Task: estimate the r²SCAN result for a dilute Tc solute in Pd2B (Pnnm).
Answer: heat of solution of technetium on the palladium sublattice 0.65 eV, solution energy of Tc on the Pd site at saturation 1.52 eV, volume change per Tc atom substituting for Pd -0.1 Å3 and Tc–vacancy binding energy for Tc on the Pd site -0.28 eV

Task: estimate the PBEsol result for the (20-21) surface of GaTi4N3 (P6_3/mmc).
Answer: surface energy 2.36 J m-2

Task: estimate the r²SCAN result for interstitial F in CrB-type ScSi.
Answer: single-atom fluorine binding energy in the host 3.46 eV, relaxation volume Ω_rel of an interstitial fluorine atom 7.6 Å3 and difference in total cell magnetic moment (with minus without one interstitial F atom) 0.00 μ_B

Q: What does HSE06, as a correction to r²SCAN+rVV10 give for the (001) surface of Na2VF5 (P2_1/c)?
A: The IP (HSE06) is 5.63 eV and the electron affinity χ of the lowest-energy surface calculated with HSE06 is 1.88 eV.

Q: What does r²SCAN give for the (112) surface of Ti3MnB4 (Pmmm)?
A: The work function is 3.86 eV.

Task: estimate the HSE06 result for Li7NbP4 (P-43m).
Answer: formation energy -0.79 eV/atom

Task: estimate the r²SCAN+rVV10 result for Ba2CdS3 (Pnma).
Answer: formation energy -1.93 eV/atom

Q: What does r²SCAN give for AgBiI4 (Imma)?
A: The atomic volume is 40.3 Å3/atom.

Task: estimate the HSE06 result for CaAlSiN3 (P2_1).
Answer: atomic volume 11.7 Å3/atom

Q: What does r²SCAN give for the (010) surface of Th2Ir5B4 (Fmmm)?
A: The N2 adsorption energy ΔE_ads in the molecular state from r2SCAN is -1.50 eV.

Task: estimate the r²SCAN result for the (010) surface of CaCu (Cmcm).
Answer: surface energy 0.51 J m-2

Q: What does r²SCAN+rVV10 give for LiNbO3-type MgSnO3?
A: The formation energy is -2.38 eV/atom.